Computed values

Compound; Symmetry; Case; Method; Remark; Result
Cr3HfTi2N6; P3m1; -; PBEsol; -; "density of states N(E) averaged over approximately EF ± 0.4 eV 0.457 states/eV per atom; spin polarisation near the Fermi level 15.30 %; largest single-site spin moment (m_max) 2.153 μ_B"
Au3Ag12Cu; P4/mmm; -; PBEsol; doubtful; density of states N(E) averaged over approximately EF ± 0.4 eV 0.290 states/eV per atom
Au2In3; P-3m1; -; SCAN+rVV10; -; density of states N(E) averaged over approximately EF ± 0.4 eV 0.333 states/eV per atom
PdAl₃; P2₁/m, no. 11; substitutional cadmium impurity at the aluminum site (3-fold site), 2.08% Cd doping; PBEsol; -; density of states N(E) averaged over approximately EF ± 0.4 eV 0.266 states/eV per atom
NbRh; P2/m; Pt substituting for Rh (site 2 of 2), 1 in 12; mBEEF; -; density of states N(E) averaged over approximately EF ± 0.4 eV 0.909 states/eV per atom
Sc₂Fe₄SiGeC₂; Amm2, no. 38; -; PBEsol+SOC; -; density of states N(E) averaged over approximately EF ± 0.4 eV 0.881 states/eV per atom
NbCrPt6; P4/mmm; neutral O interstitial, 32-atom cell; PBEsol; -; "density of states N(E) averaged over approximately EF ± 0.4 eV 0.755 states/eV per atom; spin polarisation near the Fermi level 49.83 %; total magnetic moment per cell 13.43 μ_B; largest single-site spin moment (m_max) 3.245 μ_B"
Y₅Ge₃; P6₃/mcm, no. 193; substitutional zirconium impurity at the yttrium site (8-fold site), 1 of 20 replaced; r²SCAN+SOC; -; density of states N(E) averaged over approximately EF ± 0.4 eV 0.574 states/eV per atom
Pt2Ga2Al; P-3m1; Si substituting for Ga, 1 in 18; r²SCAN+SOC; -; density of states N(E) averaged over approximately EF ± 0.4 eV 0.180 states/eV per atom
V₂Mo₂Al₃; R-3m, no. 166; substitutional tungsten impurity at the molybdenum site, 1 of 8 replaced; mBEEF; -; density of states N(E) averaged over approximately EF ± 0.4 eV 0.602 states/eV per atom
Ca₂AgGa₃Ge₄; C222, no. 21; substitutional tin impurity at the gallium site (4-fold site), 1 of 9 replaced; HISS; -; density of states N(E) averaged over approximately EF ± 0.4 eV 0.227 states/eV per atom
IrCoNi₄Al₆; I4mm, no. 107; neutral cobalt on the nickel site (site 1 of 4), 24-site supercell; HSE06; -; "density of states N(E) averaged over approximately EF ± 0.4 eV 0.236 states/eV per atom; spin polarisation near the Fermi level 6.38 %; total magnetic moment per cell 5.58 μ_B; largest single-site spin moment (m_max) 1.371 μ_B"
Sc₃PdCu₈; P3m1, no. 156; neutral vacant scandium site (next to 12 Cu, 3 Pd and 1 Sc), 36-site supercell; HSE06; -; density of states N(E) averaged over approximately EF ± 0.4 eV 0.457 states/eV per atom
Ti₂TaMoCo₈; Pmm2, no. 25; substitutional magnesium impurity at the titanium site (next to 12 Co, 2 Ta and 2 Ti), 1 of 4 replaced; r²SCAN; doubtful; "density of states N(E) averaged over approximately EF ± 0.4 eV 0.973 states/eV per atom; spin polarisation near the Fermi level -27.06 %; total magnetic moment per cell 24.03 μ_B; largest single-site spin moment (m_max) 1.646 μ_B"
Sc₂TiNi₉; P4/mmm, no. 123; neutral interstitial boron atom, 48-site supercell; r²SCAN+rVV10; -; density of states N(E) averaged over approximately EF ± 0.4 eV 0.711 states/eV per atom
RhPdZnAl; P4mm, no. 99; substitutional iron impurity at the rhodium site, 1 of 8 replaced; HSEsol; -; density of states N(E) averaged over approximately EF ± 0.4 eV 0.182 states/eV per atom
Mo₂Ir₃Co₃; Amm2, no. 38; -; SOGGA; -; "density of states N(E) averaged over approximately EF ± 0.4 eV 0.829 states/eV per atom; spin polarisation near the Fermi level 1.49 %; largest single-site spin moment (m_max) 0.766 μ_B"
Y₆BiSe₅; C2/m, no. 12; -; r²SCAN; -; density of states N(E) averaged over approximately EF ± 0.4 eV 0.436 states/eV per atom
Ba₇LaBi₂Se₄; P1, no. 1; distant dopant pair; r²SCAN; -; "density of states N(E) averaged over approximately EF ± 0.4 eV 0.699 states/eV per atom; pairwise interaction energy ΔE_int (positive = repulsive) -0.106 eV"
Au2Zn2In; I4/mmm; Ge substituting for In, 1 in 5; HSE06; -; density of states N(E) averaged over approximately EF ± 0.4 eV 0.259 states/eV per atom
D03 Cu₃Al; -; -; MS-B86bl; -; density of states N(E) averaged over approximately EF ± 0.4 eV 0.264 states/eV per atom
Sn5HgSe6; C2/m; -; r²SCAN+SOC; -; density of states N(E) averaged over approximately EF ± 0.4 eV 0.269 states/eV per atom
MoGeO₄; I4₁md, no. 109; neutral germanium on the molybdenum site, 24-site supercell; LDA; -; "density of states N(E) averaged over approximately EF ± 0.4 eV 0.447 states/eV per atom; total magnetic moment per cell 0.000 μ_B; largest single-site spin moment (m_max) 0.000 μ_B"
Zr2Si2TeSe; P4mm; -; r²SCAN; doubtful; density of states N(E) averaged over approximately EF ± 0.4 eV 0.179 states/eV per atom